DFT results

With LDA, we obtain for a tin dopant on a silicon site in CaF2-type cobalt disilicide (1/16 substitution) a ΔE_sub of 1.8 eV.
With PBE+D3(BJ), we obtain for a sheet of CdSnS3 in R3m (1 layer) a mean nearest-neighbour (NN) spacing of 2.554 Å, a separation of the outermost nuclei along the surface normal of 6.197 Å and a unit-cell parameter a of 3.820 Å.
Calculations on a (101̄0)-oriented surface of In₅GaN₆ in P31m (10.4 Å thick) with HSE06 yield an electron affinity (EA) of 4.4 eV.
Calculations on a 2D sheet of romarchite (tin monoxide) (1-layer) with PBE+D3(BJ) yield an energy of cleavage of 0.6 J/m^2.
With PBEsol, we obtain for Pb substituting for Ga in YScGaN3 in P3m1 (1 in 4) a unit-cell parameter a of 3.252 Å, a c lattice constant of 7.851 Å, an average distance from the dopant site to its 6 nearest neighbors of 2.296 Å and a ΔV/V (per-atom volumes) of 3.334 %.
Calculations on Li₂SnN₂ in P3̄m1 with PET-OMAD-S (machine-learned potential) yield a volume of 10 Å³/atom.
Calculations on OsFeNi₂B₄ in Pm with PET-OMat-S (machine-learned potential) yield a bulk elastic modulus of 272 GPa.
Calculations on BiTaS₂Se₂ in Cm with rVV10 yield a calculated energy band gap of 0.0 eV.
With PBEsol, we obtain for the (010) surface of GeSiN2O in Cm (4.5 Å film) a calculated energy band gap of 0.8 eV.
Calculations on a 2D sheet of Bi₂Sb₄Se₆Te₃ in C2/m (1-layer) with PBE+D3(BJ) yield a calculated Eg^dir of 1.124 eV.
With PBEsol, we obtain for the (11-20) surface of MgHgSeTe in R3m (4.4 Å film) a calculated Eg^dir of 2.053 eV.
Calculations on a (112̄0)-oriented surface of zinc silicon nitride (ZnSiN₂) in R3m (9.2 Å thick) with optB88-vdW yield an electron affinity (EA) of 4.4 eV.